Computed values

crystal & symmetry & theory & remark & result & measured \\
\hline
Ge1 O4 Pb1 & #13 & r2SCAN & - & crystal density 8.42 g cm⁻³; energy relative to competing phases 45 meV per atom; cohesive energy 4.37 eV atom⁻¹ & - \\
O4 Ta1 W1 & #31 & r²SCAN+U & - & formation enthalpy -2.48 eV atom⁻¹ & - \\
anti-Ruddlesden–Popper Ca4As2O & - & HSE06 & - & calculated E_gap 1.93 eV & - \\
Mn2Sc2Se5 & Cm & r²SCAN+rVV10 & - & highest magnetic moment on any atom 4.37 μB; magnetisation μ0M 0.00 T; energy of the lowest non-ferromagnetic order relative to the ferromagnetic state -139 meV per magnetic atom & - \\
F1 Te1 V1 & #36 & r²SCAN+rVV10 & - & volume 18.6 Å3/atom & - \\
Co3 Ge3 Zr1 & #139 & r2SCAN & the magnetic order is undecided & net spin moment 0.13 Bohr magnetons per atom & - \\
Ga1 Nb1 O3 & #14 & r2SCAN & - & volume 13.2 Å3/atom & - \\
Cu & - & r2SCAN & - & crystal density 9.23 g cm⁻³; energy relative to competing phases 0 meV per atom; cohesive energy 3.89 eV atom⁻¹; N(EF) 0.28 per eV per atom & density 8.89 g/cm³ (fcc, 293 K), cohesive energy 336 kJ/mol (0 K) \\